Simulation summary

Co2ZrSi2 [I4/mmm], uniaxial [100] strain of -3% | PET-OMat-S (machine-learned potential) | energy relative to the unstrained cell 8.181 meV/atom | uniaxial stress, positive in tension -6.156 GPa
LaYAl2O6 [Imm2], uniaxial [100] strain of +0.8% | PET-OMat-S (machine-learned potential) | energy relative to the unstrained cell 0.629 meV/atom | uniaxial stress, positive in tension 2.349 GPa